crystal; symmetry; case; functional; remark; result
TaWN2; P3m1, #156; under biaxial strain of +1.6% in the (0001) plane, other dimensions fixed; GGA-PBE; -; "mean distance to the nearest neighbour 1.993 Å; shortest distance from W to its first shell of neighbours 1.978 Å; longest distance from W to its first shell of neighbours 2.123 Å"
ordered Sn0.4Si0.6; Imm2, #44; under biaxial strain of +1% in the (100) plane, other dimensions fixed; GGA-PBEsol; -; "mean distance to the nearest neighbour 2.471 Å; shortest distance from Si to its first shell of neighbours 2.363 Å; longest distance from Si to its first shell of neighbours 2.621 Å"
In2Cu; Fm-3m; +1.6% uniaxial strain along [001], other dimensions held; GGA-PBEsol; -; "mean distance to the nearest neighbour 2.726 Å; shortest distance from In to its first shell of neighbours 2.726 Å; longest distance from In to its first shell of neighbours 2.726 Å"
BaRhAgAs2; I-4m2, #119; under biaxial strain of +3% in the (001) plane, other dimensions fixed; GGA-PBE; -; "mean distance to the nearest neighbour 2.810 Å; shortest distance from As to its first shell of neighbours 2.605 Å; longest distance from As to its first shell of neighbours 2.605 Å"
NbWSe3Te; P3m1, #156; under biaxial strain of +2.25% in the (0001) plane, other dimensions fixed; PBE+D3(BJ); -; "mean distance to the nearest neighbour 2.610 Å; shortest distance from Nb to its first shell of neighbours 2.578 Å; longest distance from Nb to its first shell of neighbours 2.784 Å"
PtNi3Si4; Pm, #6; at the lattice parameters of PtNi3Ge4; GGA-PBEsol; -; "mean distance to the nearest neighbour 2.357 Å; mean distance from the Si site to its first shell of neighbours 2.500 Å"
NbSiC2; R3m, #160; sheared by +5.4% between the [11-20] and [1-100] axes; GGA-PBE; -; "mean distance to the nearest neighbour 1.953 Å; shortest distance from C to its first shell of neighbours 1.907 Å; longest distance from C to its first shell of neighbours 2.068 Å"
clinopyroxene MgGeO3; C2/c; +2.4% uniaxial strain along [001]; GGA-PBEsol; doubtful; "mean distance to the nearest neighbour 1.809 Å; shortest distance from Ge to its first shell of neighbours 1.717 Å"
NbMoS4; -; sheet; GGA-PBEsol; -; "mean distance to the nearest neighbour 2.410 Å; height between the outermost atoms 3.116 Å; lattice constant a 3.233 Å; lattice constant b 5.607 Å; mean distance from the Nb site to its 6 nearest neighbours 2.441 Å"
LuAgZnP2; P3m1, #156; uniaxial ε_[0001] = +2%, ε⊥ = 0; GGA-PBEsol; -; "mean distance to the nearest neighbour 2.533 Å; shortest distance from Ag to its first shell of neighbours 2.503 Å; longest distance from Ag to its first shell of neighbours 2.860 Å"
Ge2BiSbTe5; R3m; -1.5% biaxial strain in the (0001) plane, other dimensions held; rev-vdW-DF2; -; "mean distance to the nearest neighbour 2.955 Å; shortest distance from Ge to its first shell of neighbours 2.818 Å; longest distance from Ge to its first shell of neighbours 2.827 Å"
Y2HfSiO7; Cm, #8; at the lattice parameters of Y2HfTiO7; GGA-PBEsol; -; "mean distance to the nearest neighbour 1.877 Å; mean distance from the Si site to its 4 nearest neighbours 1.674 Å"